{"compound": "CH3CH(CH3)CH3 on θ-CuAl2(101), Al/Cu termination", "method": "rev-vdW-DF2", "d(C–C) in the adsorbate [Å]": 1.53}